Simulation summary

Formula	Symmetry	Case	Functional	Result
Ba3CuAg intermetallic	P-6m2	-	DFT-r2SCAN	D_calc 4.31 g cm⁻³; E_coh 2.67 eV atom⁻¹; DOS(E_F) 0.77 per eV per atom
barium yttrium silver selenide BaYAgSe3	Cmcm	-	r2SCAN+rVV10	net spin moment 0.00 Bohr magnetons per atom
GaAlI2Cl2	Fmm2	-	DFT-r2SCAN	calculated band gap 3.92 eV
titanium zinc boride Ti2ZnB2	I4_1/amd	-	DFT-r2SCAN	D_calc 5.47 g cm⁻³; ΔE vs. competing phases 28 meV atom⁻¹; E_coh 5.40 eV atom⁻¹; DOS(E_F) 0.21 per eV per atom
LiAuBi intermetallic	F-43m	-	linear response in PBEsol	λ_ep 0.42
BiThO3(IO3)	Pc	-	r2SCAN+D4	ΔH_f -1.87 eV atom⁻¹
SrPd2Ag3 intermetallic	P6/mmm	compare: mixture	BEEF-vdW against the same mixture	ΔE vs. competing-phase mixture (BEEF-vdW) -8 meV atom⁻¹
double perovskite Ba2CaMoO6	-	-	r2SCAN, of the electrons alone, at long wavelengths	index of refraction (n) 2.106; optical anisotropy Δn 0.000